DFT results

CaZrTeO₆ (P312) was studied in TPSS, where its E_form equals -2.37 eV per atom.
Li₄Br₂IClF₄ (Amm2) was studied in GGA-PBEsol, where its E_form equals -1.86 eV per atom.
Within r²SCAN, ordered In₀.₇₅Ga₀.₂₅As₀.₂₅Sb₀.₇₅ (Pm) is found to have an E_form of -0.24 eV per atom.
Within LAK, Pd2AgSn2 (P3m1) (remark: doubtful: it includes the strain energy of another functional's geometry) is found to have an E_form of -0.20 eV per atom.
Within GGA-PBEsol, K₄InI₅ (I4/m) is found to have an E_form of -1.41 eV per atom.
Within PBEsol+D3, Rb3Bi3Te2SSe3 (Cm) (remark: doubtful: it includes the strain energy of another functional's geometry) is found to have an E_form of -0.73 eV per atom.
Within HSE06+D3(BJ), ordered GdInSe₂.₅S₀.₅ (Cm) is found to have an E_form of -1.35 eV per atom.
Hf3MoSSe5Te2 (Pm) was studied in rVV10, where its E_form equals -0.87 eV per atom.
Within HSE06, Nb₂MoAu (P4/mmm) is found to have an E_form of -0.09 eV per atom.
Within PET-OMat-S (machine-learned potential), In5P3S3 (Pmm2) is found to have an E_form of -0.37 eV per atom.
Within GGA-PBEsol, MgNi₂Ga (P4/mmm) is found to have an E_form of -0.31 eV per atom.
ordered In₀.₇₅Al₀.₂₅As₀.₇₅P₀.₂₅ (R3m) was studied in PET-MAD-S 1.6 (machine-learned potential), where its E_form equals -0.43 eV per atom.
BaAuCdGe₂ (I4̄m2) was studied in r²SCAN, where its E_form equals -0.48 eV per atom.
Within WC, TiMo₂Si₆ (C222) (remark: doubtful: it includes the strain energy of another functional's geometry) is found to have an E_form of -0.57 eV per atom.
Within PET-OMat-S (machine-learned potential), CeIr (P6₃/mmc) is found to have an E_form of -0.80 eV per atom.
ordered Ge₁.₅Sn₀.₅O₃ (R3̄) was studied in MACE-MPA-0 (machine-learned potential), where its E_form equals -1.36 eV per atom.
Pb4F4I3Br (I4mm) was studied in r2SCAN+rVV10, where its E_form equals -1.86 eV per atom.
Within RPA@r2SCAN, VGa (Cmcm) is found to have an E_form of -0.20 eV per atom.
Within HSE06, GaAl₃N₃P (P3m1) (remark: doubtful: it includes the strain energy of another functional's geometry) is found to have an E_form of -0.85 eV per atom.
Within SCAN+rVV10, BaMgLi₂V₂O₈ (P3̄) is found to have an E_form of -2.95 eV per atom.
B2 VRu (Pm3̄m) was studied in GGA-PBEsol, where its E_form equals -0.22 eV per atom.
ordered Sr₀.₇₅Ca₀.₂₅Cl₂ (Pm3̄m) was studied in PET-OMat-S (machine-learned potential), where its E_form equals -2.64 eV per atom.
Cu₂NiSiS₄ (I4̄2m) was studied in GGA-PBEsol (remark: not the ground state), where its E_form equals -0.46 eV per atom.
Within PET-OMat-S (machine-learned potential), TiSn (P6/mmm) is found to have an E_form of -0.25 eV per atom.
In the lab, HfPt (phase not stated) shows a formation enthalpy of -226.7 kJ/mol (crystal structure not reported). HfPt (P4/nmm) was studied in LDA (remark: doubtful: it includes the strain energy of another functional's geometry), where its E_form equals -0.88 eV per atom.
Within r²SCAN, In₂Mg (C2/m) is found to have an E_form of -0.07 eV per atom.
Within MACE-MPA-0+D3(BJ) (machine-learned potential), As₂SSe₂ (R3̄m) is found to have an E_form of -0.17 eV per atom.
Ni₅Sn (Cmmm) was studied in PET-OMat-S (machine-learned potential), where its E_form equals -0.08 eV per atom.
Within r2SCAN+D4+SOC, ordered LiGa₀.₅Al₀.₅Se₂ (I4̄2m) is found to have an E_form of -1.13 eV per atom.
Within rVV10, BaCu₂GeS₃Se (P1) (remark: doubtful: it includes the strain energy of another functional's geometry) is found to have an E_form of -0.82 eV per atom.
ScPt₂Al₃ (P6/mmm) was studied in HSE06, where its E_form equals -1.06 eV per atom.
Within rMS-RPBEl, V₃W₅ (Im3̄m) is found to have an E_form of -0.11 eV per atom.